Simulation summary

Task: estimate the r2SCAN+rVV10 result for a (101) slab of Bi₄Ca₁₀O₃ (I4/mmm) (terminated by half a plane of CaO over Ca, CaO and Ca).
Answer: WF 3.03 eV

Task: estimate the r2SCAN result for the (101) surface of CaCu4Al8 (I4/mmm) (ending in half a plane of Al over CaCu2Al2).
Answer: WF 3.92 eV